Simulation summary

Q: What does r²SCAN give for MgPb3SnTe5 [#160] (-2% uniaxial strain along [11-20])?
A: The atomic volume is 32.5 Å^3/atom.

Task: estimate the MS-B86bl result for In5N3As2 [I4/mmm].
Answer: spectral reflectance at 589 nm 42.89 %, RI at 589 nm 3.119, extinction coefficient at 589 nm 2.209, RI at 193 nm 1.419 and extinction coefficient at 193 nm 1.933

Task: estimate the HSE result for ordered Mg0.4Cd0.4Zn0.2S [#1] (P1 order with 55% unlike pairs).
Answer: crystal density 3.581 g cm⁻³, average nearest-neighbor distance ⟨dNN⟩ 2.425 Å, unit-cell parameter a 6.967 Å, lattice parameter b 8.079 Å and length of lattice vector c 9.000 Å

Task: estimate the r²SCAN result for MoCo3NiSi7 [Pmm2].
Answer: unit-cell parameter a 3.745 Å, lattice parameter b 7.684 Å, length of lattice vector c 5.436 Å, crystal density 5.605 g cm⁻³ and average nearest-neighbor distance ⟨dNN⟩ 2.305 Å